Simulation summary

Ba₂Sr₂Zn₃ [R3̄m, rhombohedral]
functional: r2SCAN
net magnetization: 0.04 μB per atom

Ag₂MnF₆ [P3̄, trigonal]
functional: r2SCAN+U
net magnetization: 0.33 μB per atom